Calculated properties

| Crystal | Space group | System | Method | Result |
|---|---|---|---|---|
| zinc blende ZnSe | F4̄3m, cubic | -4.5% biaxial strain in (001), no Poisson relaxation | DFT-LDA | energy relative to the unstrained cell 47.89 meV/atom; mean in-plane stress, positive in tension -8.644 GPa |
| Sb₂SeTe₂ | - | sheet, +1% equibiaxial in-plane strain | GGA-PBE | energy relative to the unstrained cell 1.497 meV/atom; mean in-plane stress, positive in tension 0.784 N/m |